Computed values

formula, space group, case, functional, result
Sr2MgPd4Si3, No. 115, "neutral antisite Mg on the Si sublattice (5-fold site), supercell of 40 atoms", MS0, electronic density of states near the Fermi level (within about 0.4 eV) 0.473 states/eV per atom
Ir4Ag2Rh, No. 63, -, rev-vdW-DF2, electronic density of states near the Fermi level (within about 0.4 eV) 1.067 states/eV per atom
Cr23C6, No. 225, "Sc-for-Cr substitution (12-fold site), on 1 of 23 sublattice sites", r2SCAN+rVV10, electronic density of states near the Fermi level (within about 0.4 eV) 0.795 states/eV per atom
HfNb11Mn8Ru4, No. 139, -, HSEsol, electronic density of states near the Fermi level (within about 0.4 eV) 0.342 states/eV per atom
SrCu2Al3, No. 63, "Si-for-Al substitution (7-fold site), on 1 of 12 sublattice sites", HSEsol, electronic density of states near the Fermi level (within about 0.4 eV) 0.170 states/eV per atom
Ta8Pt, No. 139, "neutral vacancy on the Ta sublattice (14-fold site), supercell of 27 atoms", DFT (r2SCAN), electronic density of states near the Fermi level (within about 0.4 eV) 0.787 states/eV per atom
SrNb7O9, No. 123, "neutral vacancy on the O sublattice (site 2 of 4), supercell of 34 atoms", optB88-vdW, electronic density of states near the Fermi level (within about 0.4 eV) 0.341 states/eV per atom
V3CoNi2Si3, No. 156, "neutral vacancy on the Ni sublattice (next to 1 Si and 7 V), supercell of 36 atoms", DFT (r2SCAN), electronic density of states near the Fermi level (within about 0.4 eV) 0.624 states/eV per atom; spin polarization around the Fermi energy -6.48 %; net spin magnetisation per cell 9.712 μ_B; highest spin magnetic moment among all atomic sites 1.687 μ_B
YNb2Fe2, No. 139, "neutral antisite Nb on the Fe sublattice, supercell of 25 atoms", HISS, electronic density of states near the Fermi level (within about 0.4 eV) 0.558 states/eV per atom
1T-zirconium ditelluride, -, "Ba-for-Zr substitution, on 1 of 9 sublattice sites", HISS+SOC, electronic density of states near the Fermi level (within about 0.4 eV) 0.229 states/eV per atom
FeNiTe, -, "Mn-for-Fe substitution in a sheet, on 1 of 8 sublattice sites", DFT (r2SCAN), electronic density of states near the Fermi level (within about 0.4 eV) 0.622 states/eV per atom; spin polarization around the Fermi energy -14.23 %; highest spin magnetic moment among all atomic sites 3.639 μ_B
Y8As4P3S, No. 166, "neutral vacancy on the Y sublattice (next to 3 As, 2 P and 1 S), supercell of 32 atoms", HSEsol, electronic density of states near the Fermi level (within about 0.4 eV) 0.170 states/eV per atom
SrPd2Al, P63/mmc, -, DFT (PBEsol), electronic density of states near the Fermi level (within about 0.4 eV) 0.442 states/eV per atom
Al8C3N4, No. 166, "Cl-for-C substitution (4-fold site), on 1 of 12 sublattice sites", DFT (PBEsol), electronic density of states near the Fermi level (within about 0.4 eV) 0.101 states/eV per atom
Fe2PtPdNi4, No. 123, "neutral antisite Fe on the Pd sublattice, supercell of 32 atoms", DFT (r2SCAN), electronic density of states near the Fermi level (within about 0.4 eV) 0.609 states/eV per atom; spin polarization around the Fermi energy -57.94 %; net spin magnetisation per cell 44.03 μ_B; highest spin magnetic moment among all atomic sites 3.354 μ_B
In2GeSTe2, P3m1, "neutral Te vacancy (next to 6 In), 24-atom cell", DFT (r2SCAN), electronic density of states near the Fermi level (within about 0.4 eV) 0.280 states/eV per atom
NiAs-type palladium monotelluride, -, "Hf-for-Pd substitution, on 1 of 16 sublattice sites", r2SCAN+SOC, electronic density of states near the Fermi level (within about 0.4 eV) 0.537 states/eV per atom
Zr3Fe, Cmcm, "Mn substituting for Fe, 1 in 6", hybrid DFT (HSE06), electronic density of states near the Fermi level (within about 0.4 eV) 0.882 states/eV per atom
TiNi (nickel titanium), No. 71, -, DFT (PBEsol), electronic density of states near the Fermi level (within about 0.4 eV) 1.082 states/eV per atom
Hf3Si2, No. 127, "Bi-for-Si substitution, on 1 of 12 sublattice sites", DFT (r2SCAN), electronic density of states near the Fermi level (within about 0.4 eV) 0.585 states/eV per atom
V4CrFe3, P4/mmm, -, DFT (LDA), electronic density of states near the Fermi level (within about 0.4 eV) 1.256 states/eV per atom; spin polarization around the Fermi energy 21.22 %; highest spin magnetic moment among all atomic sites 0.742 μ_B
BaAu6Si8, No. 148, "Ga-for-Si substitution (6-fold site), on 1 of 16 sublattice sites", MS-B86bl, electronic density of states near the Fermi level (within about 0.4 eV) 0.359 states/eV per atom
Sr3Au4Cu2, No. 12, "neutral vacancy on the Cu sublattice, supercell of 27 atoms", DFT (LDA), electronic density of states near the Fermi level (within about 0.4 eV) 0.383 states/eV per atom
TiTaSn4, No. 140, "Hf-for-Ti substitution, on 1 of 4 sublattice sites", hybrid DFT (HSE06), electronic density of states near the Fermi level (within about 0.4 eV) 0.426 states/eV per atom